CoCp2 adsorbed on Co/Si-terminated CoSi(100) precovered with 3.8 I per nm², surface cell area 1.56 nm²; rev-vdW-DF2 (remark: the search may have missed a lower arrangement of the layer); shortest C–Co bond length between adsorbate and surface 2.21 Å; largest Co-C bond length inside the adsorbate 2.10 Å; largest C-C bond length inside the adsorbate 1.47 Å